Computed values

orthorhombic lanthanum nickel oxide La$_2$Ni$_2$O$_5$ [Pbam]; DFT (PBEsol); atomic volume 11.6 Å3/atom
trigonal lanthanum chromium nitride LaCrN$_2$ [P3$_1$21]; DFT (r2SCAN); density of states within about 0.4 eV of the Fermi energy 0.615 states/eV per atom
plutonium bromide PuBr$_3$, nanosheet; BLYP+U; ionization potential 6.38 eV
monoclinic intermetallic Mo$_4$Ru$_5$Ag [C2/m]; DFT (PBEsol); ΔH$_f$ 0.14 eV/atom
C3H6O [P21/c]; r²SCAN+rVV10; directional harmonic mean hole mass ⟨1/m$_h$*⟩⁻¹ 5.588 m0
orthorhombic tungsten tantalum selenide WTaSe$_4$ [Cmm2]; DFT-LDA (remark: doubtful: it includes the strain energy of another functional's geometry); ΔH$_f$ -0.70 eV/atom
rhombohedral intermetallic Pt$_2$Cu$_2$Zn [R$\bar{3}$m]; PET-OMat-S (machine-learned potential); min. optical phonon freq. at Γ (imag. as negative) 44.67 1/cm
tetragonal intermetallic MgPt$_4$Zn$_3$ [I4/mmm], +2.4% biaxial strain in the (100) plane; PET-OMAD-S (machine-learned potential); atomic volume 14.5 Å3/atom